Stillinger-Weber (force field) predicts that trigonal ZnHgSSe in P3m1 (under biaxial strain of -4.5% in the (0001) plane) has an E_strain of 31.26 meV/atom and a mean in-plane stress (negative in compression) of -4.529 GPa. SevenNet-0+D3(BJ) (machine-learned potential) gives rhombohedral LuRbSe2 in R-3m (uniaxial [0001] strain of +1.5%) an E_strain of 1.225 meV/atom and an applied uniaxial stress (σ > 0 for tension) of 0.909 GPa. bond-order (force field) predicts that rhombohedral Cd4SeTe3 in R3m (under biaxial strain of +2% in the (10-10) plane) has an E_strain of 5.289 meV/atom and a mean in-plane stress (negative in compression) of 1.299 GPa. PET-OMAD-S (machine-learned potential) gives a sheet of TiSnSSe3 (-2% uniaxial strain along a shortest lattice vector) an E_strain of 2.734 meV/atom and a 2D uniaxial stress σ (positive in tension) of -1.161 N/m. PBE predicts that SiGe in P-6m2 (-0.8% uniaxial strain along [11-20]) has an E_strain of 0.643 meV/atom and an applied uniaxial stress (σ > 0 for tension) of -1.177 GPa. rigid-ion Morse (force field) predicts that ZrTiO4 in Cmmm (+1.5% shear strain between [100] and [001]) has an E_strain of 1.662 meV/atom and a shear component of the stress tensor of 3.065 GPa. Buckingham (force field) gives anatase TiO2 (under biaxial strain of +1.5% in the (001) plane) an E_strain of 6.572 meV/atom and a mean in-plane stress (negative in compression) of 6.067 GPa. rigid-ion Morse (force field) gives orthorhombic TiSiO4 in Cmmm (uniaxial [100] strain of -0.75%) an E_strain of 0.554 meV/atom and an applied uniaxial stress (σ > 0 for tension) of -2.551 GPa. CHGNet 0.3.0 (machine-learned potential) gives tetragonal Ge in P4_32_12 (uniaxial [110] strain of +1.2%) (remark: doubtful: it relaxed to a cell whose proportions differ from the given one's by over 8%) an E_strain of 0.107 meV/atom and an applied uniaxial stress (σ > 0 for tension) of 0.143 GPa. TPSS gives a sheet of BiAsSe2Te (+2% biaxial strain in its plane) an E_strain of 5.786 meV/atom and a mean normal membrane stress (tension positive) of 1.569 N/m. PBEsol gives tetragonal GeSiO4 in I4_1md (under biaxial strain of -0.5% in the (001) plane) an E_strain of 0.722 meV/atom and a mean in-plane stress (negative in compression) of -2.224 GPa. rev-vdW-DF2 predicts that orthorhombic WMo3S8 in Imm2 (under biaxial strain of -1% in the (010) plane) has an E_strain of 3.366 meV/atom and a mean in-plane stress (negative in compression) of -2.867 GPa. PET-MAD-S 1.6 (machine-learned potential) predicts that rhombohedral BaCs4Br6 in R-3c (uniaxial [11-20] strain of +3.6%) has an E_strain of 1.796 meV/atom and an applied uniaxial stress (σ > 0 for tension) of 0.370 GPa. PBEsol gives rhombohedral GeSi7 in R3 ((0001) biaxial strain, ε∥ = -4.5%, ε⊥ = 0) (remark: doubtful) an E_strain of 53.85 meV/atom. LDA predicts that monoclinic Al3In3Au2Co2 in Pm (under biaxial strain of -1.2% in the (001) plane) has an E_strain of 2.841 meV/atom and a mean in-plane stress (negative in compression) of -2.143 GPa. Stillinger-Weber (force field) predicts that trigonal Zn2Hg2S3Se in P3m1 (under biaxial strain of +1.2% in the (11-20) plane) has an E_strain of 2.384 meV/atom and a mean in-plane stress (negative in compression) of 1.355 GPa. PBE predicts that trigonal ZnHgSe2 in P3m1 (uniaxial [0001] strain of -1%) has an E_strain of 0.534 meV/atom and an applied uniaxial stress (σ > 0 for tension) of -0.638 GPa. PBEsol gives rhombohedral Sn2KRbO3 in R-3m (under biaxial strain of +1% in the (0001) plane) an E_strain of 1.168 meV/atom and a mean in-plane stress (negative in compression) of 1.020 GPa. r²SCAN predicts that trigonal In6SbAs2P3 in P31m (under biaxial strain of +2% in the (0001) plane) has an E_strain of 8.625 meV/atom and a mean in-plane stress (negative in compression) of 2.382 GPa. MACE-MPA-0+D3(BJ) (machine-learned potential) gives rhombohedral MoWS4 in R3m (uniaxial [1-100] strain of -1.5%) an E_strain of 3.434 meV/atom and an applied uniaxial stress (σ > 0 for tension) of -4.190 GPa. r²SCAN gives CuAu-ordered CuInS2 in P-4m2 (+1% uniaxial strain along [100]) an E_strain of 0.545 meV/atom and an applied uniaxial stress (σ > 0 for tension) of 0.822 GPa. PET-MAD-S 1.6 (machine-learned potential) predicts that orthorhombic SrBaF2Cl2 in Imma (+1% strain along the [010] axis, no transverse cell relaxation) has an E_strain of 0.522 meV/atom and an applied uniaxial stress (σ > 0 for tension) of 0.756 GPa. r2SCAN+D3(BJ) gives senarmontite (Sb2O3) (under biaxial strain of +1% in the (001) plane) an E_strain of 0.306 meV/atom and a mean in-plane stress (negative in compression) of 0.517 GPa. PBEsol gives tetragonal Zn2Ni2SbAs in P4mm (uniaxial [001] strain of -1.5%) (remark: doubtful) an E_strain of 1.283 meV/atom.